DFT results

- gaseous MoO2(NH2NH)Cl: ωB97X-D3(BJ) dipole moment 6.10 D
- a-InGaZnO4 with a surface OH coverage of 6.9 per nm², reaction O-H* + Ru(EtCp)2 → O-Ru(EtCp)* + EtCpH (Ru(EtCp)2 = bis(ethylcyclopentadienyl)ruthenium), 1.16 nm² cell: optB88-vdW//r2SCAN+rVV10 (remark: not checked against measurements; one patch of a glass that a learned potential made; the slab has a lower form) reaction energy (from the separated reactants to the adsorbed products) -0.35 eV, reaction energy (from the separated reactants to the separated products) 1.45 eV, reaction energy (from the separated reactants to the separated products, with the surface annealed) 1.17 eV, desorption energy of the gaseous product 1.80 eV